DFT results

compound  space group  case  method  remark  result  expt.
InAl5P2As4  P3m1  uniaxially strained by -1% along [1-100]  TM  -  computed minimum direct band gap 1.440 eV  -
Ga3B3P2Sb4  Cm  -  DFT (PBEsol)  -  formation energy per atom 0.08 eV/atom  -
Ag4C4N4Te3S  Pm  +4.5% biaxial strain in the (001) plane, other dimensions held  evGW0@r2SCAN  -  photon energy at which the absorption coefficient reaches 10 μm⁻¹ 3.732 eV; spectral reflectance at 589 nm 12.21 %; refractive index at 589 nm 2.074; refractive index at 193 nm 1.938; absorption index k at 193 nm 1.588  -
NiPtCo4Fe4  Amm2  uniaxially strained by -1.5% along [001]  SevenNet-l3i5 (machine-learned potential)  -  volume 11.5 Å³/atom  -
Cu3Nb2S8  P-3m1  on the lattice of Pd3Nb2S8  r2SCAN+D3(BJ)  -  mean distance to the closest neighbouring atom 2.296 Å; avg. NN distance at the Cu site (4 neighbors) 2.385 Å  -
Fe4WV5  P4/mmm  -  r2SCAN meta-GGA  doubtful  formation energy per atom -0.05 eV/atom  -
GaTl3Ni4Mn4Nb4  P-43m  -  PBEsol+SOC  not the ground state  total magnetic moment per atom 0.39 μB per atom  -
VTa2HfO8  C222  -  HSE06 hybrid DFT  -  total magnetic moment per atom 0.25 μB per atom  -
Al5Rh2Ta  I4/mmm  pressure: 6 GPa  DFT (PBEsol)  -  volume 14.1 Å³/atom  -
In2PdAgZr2Mg2  P-4m2  -  SevenNet-l3i5 (machine-learned potential)  without LO-TO splitting  maximum zone-center phonon frequency (no LO-TO splitting) 216 cm-1  -
SnGaCa  P63/mmc  pressure: 3 GPa  BEEF-vdW  -  average DOS within approximately ±0.4 eV of the Fermi level 0.170 states/eV per atom  -
SnTiZrS6  R3  under biaxial strain of +1% in the (0001) plane  rev-vdW-DF2  doubtful: the gap is so narrow that the bands may be crossed or inverted  computed bandgap 0.12 eV  -
NbVI6  P-31m  -  r2SCAN+D3(BJ)  -  highest spin moment of any atom 2.467 Bohr magnetons  -
RuAsSe  P21  +1% biaxial strain in the (001) plane  PET-OMAD-S (machine-learned potential)  -  volume 17.6 Å³/atom  -
Fe2Pt  P-3m1  at 10 GPa  r2SCAN-L  -  total magnetic moment per atom 2.07 μB per atom  -
ordered Mg0.2Hg0.8S  P3m1  uniaxially strained by -1% along [1-100]  N12  doubtful: the gap is so narrow that the bands may be crossed or inverted  computed bandgap 0.10 eV  -
Nb11Ta  Immm  -  MGGAC  -  average DOS within approximately ±0.4 eV of the Fermi level 1.389 states/eV per atom  -
Fe4YbBaO7  I-4  -  r2SCAN meta-GGA  4f moments left out  highest spin moment of any atom 3.834 Bohr magnetons  -
Bi2LaAlO6  P4/mmm  -  vdW-DF2  -  computed bandgap 0.00 eV  -
chalcopyrite silver aluminium diselenide  -  uniaxially strained by -1.6% along [110]  WC  -  strain energy 1.053 meV per atom; uniaxial stress (tension positive) -0.854 GPa  -
V5Ta4  I4/mmm  -  DFT (PBEsol)  -  volume 15.1 Å³/atom  -
GaNaCl3Br  Cm  -3.6% [010] uniaxial strain, lateral dimensions fixed  GW (G0W0@HSE06)  -  computed bandgap 7.21 eV  -
VNO2F6  Cmmm  -  HSE06+D3  -  volume 13.0 Å³/atom  -
AlB2-type hafnium diboride  -  -  HSE06 hybrid DFT  -  computed bandgap 0.00 eV  band gap 0 eV (a metal, no gap)